Task: estimate the PBEsol result for the MnP-type NiSi(010) / about 10 Å of melt-quenched TaN / MnP-type NiSi(010) junction (small samples, N = 3, lowest-energy one taken, film stack named from the bottom layer upward, close-packed directions parallel) (remark: the same calculation in r2SCAN missed its lab check; a learned potential made the glass).
Answer: unrelaxed work of separation at the weakest rigid cut 3.67 J/m2, relaxed work of separation at the weakest rigid cut 2.73 J/m2, rigid work of separation (between the lower NiSi and the TaN) 4.30 J/m² and rigid work of separation (between the TaN and the upper NiSi) 3.67 J/m²

Q: What does RPBE give for the bcc molybdenum (110) junction with an approximately 7 Å thick melt-quenched MoO2 film at the interface (small samples, N = 3, lowest-energy one taken, film stack named from the bottom layer upward, close-packed directions parallel) (remark: the same calculation in r2SCAN missed its lab check; a learned potential made the glass; the film has reacted with the leads)?
A: The unrelaxed work of separation at the weakest rigid cut is 1.44 J/m2, the relaxed work of separation at the weakest rigid cut is 0.63 J/m2, the unrelaxed work of separation of the lower Mo/MoO2 interface is 4.69 J/m2 and the unrelaxed separation work between the MoO2 and the overlying Mo is 5.23 J/m2.

Task: estimate the RPBE result for the fcc-Ir(111)/melt-quenched-TaN/fcc-Ir(111) stack with a barrier of about 10 Å (lowest-energy configuration among 3 small samples, ordered bottom → top, parallel close-packed directions, leads aligned to each other) (remark: the same calculation in r2SCAN missed its lab check; a learned potential made the glass; the film is partly ordered).
Answer: unrelaxed work of separation at the weakest rigid cut 2.98 J/m2, relaxed work of separation at the weakest rigid cut 2.78 J/m2, unrelaxed work of separation of the lower Ir/TaN interface 5.84 J/m2 and unrelaxed separation work between the TaN and the overlying Ir 5.89 J/m2

Q: What does r2SCAN give for the bcc molybdenum (110) junction with an approximately 10 Å thick melt-quenched Ta3SiN2 film at the interface (small samples, N = 3, lowest-energy one taken, film stack named from the bottom layer upward, close-packed directions parallel) (remark: this method missed its lab check; a learned potential made the glass)?
A: The unrelaxed work of separation at the weakest rigid cut is 5.08 J/m2, the relaxed work of separation at the weakest rigid cut is 3.15 J/m2, the unrelaxed work of separation of the lower Mo/Ta3SiN2 interface is 5.44 J/m2 and the unrelaxed separation work between the Ta3SiN2 and the overlying Mo is 5.42 J/m2.

Task: estimate the r2SCAN result for the bcc tungsten (110) junction with an approximately 5 Å thick melt-quenched TaN film at the interface (mean over 3 small models, layers listed bottom up, close-packed rows aligned) (remark: this method missed its lab check; a learned potential made the glass; the film has reacted with the leads; it has moments that may be an artifact).
Answer: unrelaxed work of separation at the weakest rigid cut 4.84 J/m2 and relaxed work of separation at the weakest rigid cut 3.49 J/m2

Q: What does r2SCAN give for the CsCl-type RuAl(110) / about 10 Å of melt-quenched TiN / CsCl-type RuAl(110) junction (mean over 3 small models, layers listed bottom up, close-packed rows aligned) (remark: this method missed its lab check; a learned potential made the glass)?
A: The unrelaxed work of separation at the weakest rigid cut is 3.62 J/m2 and the relaxed work of separation at the weakest rigid cut is 2.44 J/m2.

Task: estimate the r2SCAN result for the C54 TiSi2(001) / about 10 Å of melt-quenched TaN / C54 TiSi2(001) junction (the lowest in energy of 3 small samples, listed from the bottom up, close-packed rows parallel, with a the shortest axis and c the longest) (remark: this method missed its lab check; a learned potential made the glass; it has moments that may be an artifact).
Answer: unrelaxed work of separation at the weakest rigid cut 3.71 J/m2, rigid work of separation (between the lower TiSi2 and the TaN) 4.25 J/m² and rigid work of separation (between the TaN and the upper TiSi2) 4.20 J/m²

Q: What does r2SCAN give for the bcc tungsten (110) junction with an approximately 10 Å thick melt-quenched Ta2N film at the interface (small samples, N = 3, lowest-energy one taken, film stack named from the bottom layer upward, close-packed directions parallel) (remark: this method missed its lab check; a learned potential made the glass; the film is partly ordered; it has moments that may be an artifact)?
A: The unrelaxed work of separation at the weakest rigid cut is 5.30 J/m2, the relaxed work of separation at the weakest rigid cut is 3.98 J/m2, the unrelaxed work of separation of the lower W/Ta2N interface is 6.16 J/m2 and the unrelaxed separation work between the Ta2N and the overlying W is 5.85 J/m2.